Task: estimate the GGA-PBEsol result for tetragonal MgTaRu2 (space group P4/mmm).
Answer: lowest ω_opt(Γ) (< 0 if imaginary) 107.6 cm^-1, reflectance at 589 nm 54.71 %, 589 nm extinction coefficient 3.101 and refractive index n (λ = 193 nm) 1.331